DFT results

| Crystal | Symmetry | Case | Theory | Remark | Conduction band minimum below the vacuum level [eV] | experimental value |
|---|---|---|---|---|---|---|
| Pt₃S₃Te₂Se | - | two-dimensional (2D) nanosheet | LDA+SOC | doubtful | 4.18 | - |
| ordered In₀.₅Ga₀.₂₅Al₀.₂₅As(010) surface | Cm | 4.2 Å thick layer | DFT-PBEsol | - | 3.69 | - |
| yttrium scandium nitride YScN₂ | P4/mmm | (110) surface plane, 11.8 Å thick layer | DFT-PBE | - | 3.11 | - |
| Hg₂GeO₄ | Fddd | two-dimensional (2D) nanosheet, 2-layer slab | DFT (LDA) | - | 4.75 | - |
| lead beryllium magnesium sulfide Pb₂Be₂MgS₅ | C2/m | (100) surface plane, 6.4 Å thick layer | DFT-r2SCAN | - | 4.56 | - |
| ordered In₀.₅Ga₀.₅Se | Cm | two-dimensional (2D) nanosheet, 1 layer thick | r2SCAN+D3(BJ) | doubtful | 4.08 | - |
| magnesium zinc oxide Mg₂ZnO₃ | C2/m | (010) surface plane, 4.5 Å thick layer | PBE+D3(BJ) | - | 4.17 | - |
| CuPt-ordered Ga₀.₅Al₀.₅As(112̄0) surface | - | 16.0 Å thick layer | DFT-r2SCAN | - | 4.17 | - |
| ZrNCl | R3̄m | two-dimensional (2D) nanosheet, 2-layer slab | DFT (LDA) | - | 5.05 | - |
| cristobalite SiO₂(101) surface | P4₁2₁2 | 8.0 Å thick layer | HSE06@PBE | - | 2.58 | SiO2 (amorphous): electron affinity = 0.9 eV (300 K, approximate) |
| HfSSe | P3m1 | two-dimensional (2D) nanosheet, 4-layer slab | PBE+D3(BJ) | doubtful | 5.08 | - |
| HfSTe | - | vanadium substitutional on Hf in a sheet, +2% in-plane biaxial strain, 8.33% V doping | HSEsol | doubtful: the k-mesh, or the interpolation on it, may be too coarse | 5.24 | - |